Within PET-OMat-S (machine-learned potential), AlN [#225] is found to have a direction-averaged lattice contribution to the thermal conductivity at 300 K of 56.81 W/m·K and a lattice thermal conductivity (κ<sub>xx</sub> + κ<sub>yy</sub> + κ<sub>zz</sub>)/3 at 300 K with one isotope per element of 56.84 W/m·K. Measurements on AlN (2H, P63mc) find a thermal conductivity of 2.85 W/(cm K).

SnAg<sub>2</sub>Te<sub>3</sub> [#36] was studied in GGA-PBEsol (remark: doubtful: differences from other cells or methods may come from unequal k-meshes, smearings or other settings), where its direction-averaged lattice contribution to the thermal conductivity at 300 K equals 1.054 W/m·K and its lattice thermal conductivity (κ<sub>xx</sub> + κ<sub>yy</sub> + κ<sub>zz</sub>)/3 at 300 K with one isotope per element equals 1.057 W/m·K.